DFT results

Compound & Space group & Theory & Surface energy per unit area [J/m^2] \\
\hline
Na$_{13}$Cd$_{2}$(0 1 -1) slab & P-1 & r²SCAN+rVV10 & 0.32 \\